Simulation summary

Within PBEsol, randomly placed Ti atoms on Al sites in NiAl (Pm-3m) (6.1 per 100 lattice sites, or 12% of the Al sites) is found to have a closest Ti···Ti contact of 2.92 Å, a d_min(Ti–Al) of 2.84 Å, a d_min(Ti–Ni) of 2.46 Å, a closest Al···Al contact of 2.82 Å, a d_min(Al–Ni) of 2.46 Å and a closest Ni···Ni contact of 2.71 Å.